HSE06+D3(BJ) gives monoclinic C₂H₅Cl (P2₁/c) (at 1 GPa) a calculated band gap of 7.30 eV.
HSE06 gives trigonal Ga₃PAsSb (P3m1) a calculated band gap of 0.32 eV.
B3PW91 predicts that SiSn (P63mc) (+1% biaxial strain in the (0001) plane) has a calculated band gap of 1.03 eV.
HSE06 predicts that rhombohedral Pb₃Zn₄S₃Te₄ (R3m) has a calculated band gap of 0.00 eV.
HSE12s predicts that monoclinic C₂H₄Sb₄ (P2₁/c) (-2% biaxial strain in the (010) plane) has a calculated band gap of 0.00 eV.
HSE06+D3 predicts that monoclinic In₅GaSe₆ (Cm) (+1% biaxial strain in the (001) plane) has a calculated band gap of 1.06 eV.
r2SCAN+rVV10 gives hexagonal Laves phase Mn₂Co₃Ge (P6₃/mmc) (-1% biaxial strain in the (11-20) plane) a calculated band gap of 0.00 eV.
GW (G₀W₀@PBEsol) gives rhombohedral InGaTeS (R3m) (Cm order with 100% unlike pairs) a calculated band gap of 1.11 eV.
HSE06 gives ScGaAl2N4 (Cmmm) (at 6 GPa) a calculated band gap of 3.48 eV.
optB88-vdW predicts that triclinic C₆H₈Br₄Hg₂N₂ (P1̄) has a calculated band gap of 2.60 eV.
PBEsol predicts that monoclinic Pb₃Sn₂ZnTe₆ (C2/m) has a calculated band gap of 0.00 eV.
HSE06+D3(BJ) gives triclinic C₁₂H₄I₄Se₂S₄ (P1̄) a calculated band gap of 0.24 eV.
PBE0 gives triclinic C₃H₅NS₂ (P1̄) a calculated band gap of 4.76 eV.
B1WC gives monoclinic La₄SiGeBr₄ (P2/m) (+3.6% shear strain between [100] and [010]) a calculated band gap of 0.87 eV.
LDA predicts that C10H6Cl2N2O4 (P-1) (+2% biaxial strain in the (001) plane) has a calculated band gap of 1.32 eV.
r2SCAN predicts that trigonal Sn₃Si₄C₅ (P3m1) has a calculated band gap of 0.00 eV.